{"compound": "amorphous gallium-zinc oxide (5:1 Ga:Zn)", "system": "O atom (neighbours Ga at 1.83 Å (which has 4 O), Ga at 1.89 Å (5 O), Ga at 1.98 Å (5 O)), quenched sample #1, defects: none, rearranged to lower energy, broadening: 1 eV, energy calibration: measured ZnO peak", "method": "LAK with a full core hole on r²SCAN geometries", "remark": "not checked against measurements; a learned potential made the glass", "peak absorption cross section at the oxygen K edge (1st peak out of 2) [Mb]": 1.07, "oxygen K-edge photoabsorption cross section at peak 2 of 2 [Mb]": 0.82}
{"compound": "non-crystalline In–Ga–Zn oxide with [In]:[Ga]:[Zn] = 2:1:1", "system": "O atom (neighbours Ga at 1.82 Å (which has 4 O), In at 2.13 Å (6 O), In at 2.31 Å (5 O); 2.36 Å from the defect) at an O vacancy (charge 0; the missing O was bonded to 2 Ga and 1 Zn; nearest metals Ga at 1.4 Å, Ga at 1.5 Å, Zn at 2.1 Å, Ga at 2.8 Å and Ga at 3.7 Å), convolved with a 1 eV broadening function, energies calibrated on the observed peak of ZnO", "method": "r²SCAN with half a core hole", "remark": "not checked against measurements; a learned potential made the glass", "absorption cross-section at the only O K-edge peak [Mb]": 1.20}
{"compound": "amorphous gallium-zinc oxide (1:2 Ga:Zn)", "system": "O atom (neighbours Ga at 1.79 Å (which has 4 O), Zn at 1.93 Å (4 O), Zn at 1.97 Å (4 O)), melt-quench model no. 3, without defects, 1 eV smearing, energy calibration from the experimental ZnO peak position", "method": "LAK with a full core hole on r²SCAN geometries", "remark": "not checked against measurements; a learned potential made the glass", "absorption cross-section at the only O K-edge peak [Mb]": 1.06}
{"compound": "amorphous Ga-Zn oxide (Ga:Zn = 1:5)", "system": "O atom (of a hydroxyl; neighbours Zn at 1.94 Å (which has 4 O), Zn at 2.05 Å (4 O), Zn at 2.07 Å (4 O); H at 1.003 Å; 1.0 Å from the defect) at interstitial H (charge +1; as a hydroxyl; nearest metals Zn at 2.4 Å, Zn at 2.4 Å, Zn at 2.6 Å, Zn at 2.8 Å and Zn at 2.8 Å), 1 eV broadening, energy scale calibrated to ZnO's measured peak", "method": "r²SCAN with half a core hole", "remark": "not checked against measurements; a learned potential made the glass; includes a lasting rearrangement of the glass", "absorption cross-section at the only O K-edge peak [Mb]": 1.59}
{"compound": "amorphous InGaZnO4 of low density (5.53 g/cm³)", "system": "O atom (neighbours Zn at 1.91 Å (which has 3 O), Ga at 1.93 Å (4 O), Zn at 2.12 Å (4 O), In at 2.26 Å (5 O); 2.48 Å from the defect) at an O vacancy (charge +2; the missing O was bonded to 2 In and 1 Zn; nearest metals In at 2.2 Å, In at 2.4 Å, Zn at 2.6 Å, Zn at 3.7 Å and Zn at 3.7 Å), 1 eV broadening, energy scale calibrated to ZnO's measured peak", "method": "r²SCAN with a full core hole", "remark": "not checked against measurements; a learned potential made the glass", "peak absorption cross section at the oxygen K edge (1st peak out of 2) [Mb]": 1.38, "oxygen K-edge photoabsorption cross section at peak 2 of 2 [Mb]": 0.74}
{"compound": "non-crystalline In–Ga–Zn oxide with [In]:[Ga]:[Zn] = 3:2:1", "system": "O atom (neighbours Ga at 1.86 Å (which has 4 O), In at 2.19 Å (6 O), In at 2.36 Å (6 O), In at 2.54 Å (6 O)), melt-quench model no. 8, without defects, 1 eV smearing, energy calibration from the experimental ZnO peak position", "method": "r²SCAN with a full core hole", "remark": "not checked against measurements; a learned potential made the glass", "peak absorption cross section at the oxygen K edge (1st peak out of 3) [Mb]": 0.97, "oxygen K-edge photoabsorption cross section at peak 2 of 3 [Mb]": 1.17, "O K-edge XANES peak cross-section (peak 3 of 3) [Mb]": 0.39}
{"compound": "amorphous In-Ga oxide (In:Ga = 1:1)", "system": "O atom (neighbours In at 2.04 Å (which has 5 O), In at 2.10 Å (6 O), In at 2.11 Å (6 O)), defect-free, quenched sample 5, 1 eV broadening, energy scale calibrated to ZnO's measured peak", "method": "LAK with a full core hole on r²SCAN geometries", "remark": "not checked against measurements; a learned potential made the glass", "peak absorption cross section at the oxygen K edge (1st peak out of 3) [Mb]": 0.79, "oxygen K-edge photoabsorption cross section at peak 2 of 3 [Mb]": 1.05, "O K-edge XANES peak cross-section (peak 3 of 3) [Mb]": 0.33}
{"compound": "amorphous indium-gallium oxide (2:1 In:Ga)", "system": "O atom (of a hydroxyl; neighbours In at 2.15 Å (which has 5 O), In at 2.20 Å (6 O), In at 2.25 Å (6 O); H at 0.986 Å; 0.99 Å from the defect) at interstitial H (charge +1; as a hydroxyl; nearest metals In at 2.5 Å, In at 2.7 Å, Ga at 2.7 Å, In at 2.7 Å and In at 2.9 Å), convolved with a 1 eV broadening function, energies calibrated on the observed peak of ZnO", "method": "r²SCAN with half a core hole", "remark": "not checked against measurements; a learned potential made the glass", "peak absorption cross section at the oxygen K edge (1st peak out of 3) [Mb]": 0.94, "oxygen K-edge photoabsorption cross section at peak 2 of 3 [Mb]": 1.18, "O K-edge XANES peak cross-section (peak 3 of 3) [Mb]": 1.13}
{"compound": "amorphous In-Ga oxide (In:Ga = 1:5)", "system": "O atom (neighbours Ga at 1.85 Å (which has 4 O), Ga at 1.85 Å (4 O), Ga at 1.97 Å (5 O); 2.5 Å from the defect) at an O vacancy (charge 0; the missing O was bonded to 3 Ga; nearest metals Ga at 1.5 Å, Ga at 2.0 Å, Ga at 2.1 Å, In at 3.5 Å and Ga at 3.7 Å), 1 eV broadening, energy scale calibrated to ZnO's measured peak", "method": "r²SCAN with a full core hole", "remark": "not checked against measurements; a learned potential made the glass", "peak absorption cross section at the oxygen K edge (1st peak out of 4) [Mb]": 1.09, "oxygen K-edge photoabsorption cross section at peak 2 of 4 [Mb]": 0.75, "O K-edge XANES peak cross-section (peak 3 of 4) [Mb]": 0.73, "oxygen K-edge X-ray absorption cross section at peak 4 of 4 [Mb]": 0.82}
{"compound": "amorphous indium-gallium oxide (1:2 In:Ga)", "system": "O atom (neighbours Ga at 1.88 Å (which has 4 O), Ga at 1.94 Å (4 O), In at 2.23 Å (6 O), In at 2.31 Å (6 O)), melt-quench model no. 3, without defects, 1 eV smearing, energy calibration from the experimental ZnO peak position", "method": "r²SCAN with half a core hole", "remark": "not checked against measurements; a learned potential made the glass", "peak absorption cross section at the oxygen K edge (1st peak out of 2) [Mb]": 1.19, "oxygen K-edge photoabsorption cross section at peak 2 of 2 [Mb]": 1.25}
{"compound": "amorphous indium-gallium oxide (3:1 In:Ga)", "system": "O atom (neighbours In at 2.12 Å (which has 6 O), In at 2.17 Å (6 O), In at 2.20 Å (5 O), In at 2.24 Å (7 O)), melt-quench model no. 6, without defects, 1 eV smearing, energy calibration from the experimental ZnO peak position", "method": "r²SCAN with a full core hole", "remark": "not checked against measurements; a learned potential made the glass", "peak absorption cross section at the oxygen K edge (1st peak out of 2) [Mb]": 1.21, "oxygen K-edge photoabsorption cross section at peak 2 of 2 [Mb]": 0.94}
{"compound": "non-crystalline In–Ga–Zn oxide with [In]:[Ga]:[Zn] = 4:2:3", "system": "O atom (of a hydroxyl; neighbours Ga at 2.11 Å (which has 6 O), In at 2.18 Å (6 O), In at 2.51 Å (6 O); H at 1.008 Å; 1.01 Å from the defect) at interstitial H (charge +1; as a hydroxyl; nearest metals Ga at 2.5 Å, In at 2.5 Å, In at 2.6 Å, Ga at 2.7 Å and In at 2.8 Å), convolved with a 1 eV broadening function, energies calibrated on the observed peak of ZnO", "method": "r²SCAN with half a core hole", "remark": "not checked against measurements; a learned potential made the glass", "peak absorption cross section at the oxygen K edge (1st peak out of 2) [Mb]": 0.70, "oxygen K-edge photoabsorption cross section at peak 2 of 2 [Mb]": 1.69}
{"compound": "non-crystalline In–Ga–Zn oxide with [In]:[Ga]:[Zn] = 2:3:1", "system": "O atom (neighbours In at 2.02 Å (which has 4 O), In at 2.08 Å (6 O), In at 2.18 Å (6 O)), melt-quench model no. 4, without defects, 1 eV smearing, energy calibration from the experimental ZnO peak position", "method": "LAK with a full core hole on r²SCAN geometries", "remark": "not checked against measurements; a learned potential made the glass", "peak absorption cross section at the oxygen K edge (1st peak out of 4) [Mb]": 1.02, "oxygen K-edge photoabsorption cross section at peak 2 of 4 [Mb]": 0.71, "O K-edge XANES peak cross-section (peak 3 of 4) [Mb]": 0.49, "oxygen K-edge X-ray absorption cross section at peak 4 of 4 [Mb]": 0.49}
{"compound": "In2O3 in the amorphous phase", "system": "O atom (neighbours In at 2.13 Å (which has 6 O), In at 2.15 Å (6 O), In at 2.21 Å (6 O), In at 2.46 Å (6 O)), melt-quench model no. 7, without defects, 1 eV smearing, energy calibration from the experimental ZnO peak position", "method": "LAK with a full core hole on r²SCAN geometries", "remark": "not checked against measurements; a learned potential made the glass", "peak absorption cross section at the oxygen K edge (1st peak out of 3) [Mb]": 1.08, "oxygen K-edge photoabsorption cross section at peak 2 of 3 [Mb]": 0.84, "O K-edge XANES peak cross-section (peak 3 of 3) [Mb]": 0.33}
{"compound": "non-crystalline In–Ga–Zn oxide with [In]:[Ga]:[Zn] = 1:4:1", "system": "O atom (of a hydroxyl; neighbours Ga at 1.87 Å (which has 4 O), In at 2.25 Å (6 O); H at 0.971 Å; 0.97 Å from the defect) at interstitial H (charge +1; as a hydroxyl; nearest metals Ga at 2.3 Å, In at 2.8 Å, Ga at 3.0 Å, Zn at 3.1 Å and Ga at 3.2 Å), convolved with a 1 eV broadening function, energies calibrated on the observed peak of ZnO", "method": "r²SCAN with half a core hole", "remark": "not checked against measurements; a learned potential made the glass; includes a lasting rearrangement of the glass", "peak absorption cross section at the oxygen K edge (1st peak out of 2) [Mb]": 1.26, "oxygen K-edge photoabsorption cross section at peak 2 of 2 [Mb]": 1.54}
{"compound": "amorphous In-Ga-Zn oxide (In:Ga:Zn = 1:3:6)", "system": "O atom (neighbours Zn at 1.88 Å (which has 3 O), Ga at 1.94 Å (4 O), Zn at 2.04 Å (4 O), Zn at 2.22 Å (4 O); 2.75 Å from the defect) at an O vacancy (charge +2; the missing O was bonded to 4 Zn; nearest metals Zn at 2.1 Å, Zn at 2.6 Å, Zn at 2.8 Å, Zn at 2.9 Å and Ga at 3.5 Å), 1 eV broadening, energy scale calibrated to ZnO's measured peak", "method": "r²SCAN with a full core hole", "remark": "not checked against measurements; a learned potential made the glass", "peak absorption cross section at the oxygen K edge (1st peak out of 3) [Mb]": 1.17, "oxygen K-edge photoabsorption cross section at peak 2 of 3 [Mb]": 0.86, "O K-edge XANES peak cross-section (peak 3 of 3) [Mb]": 0.51}